Computed values

Within r2SCAN, Ag₇InO₂₈P₈ [C2, #5] is found to have an average volume per atom of 12.5 Å³ per atom.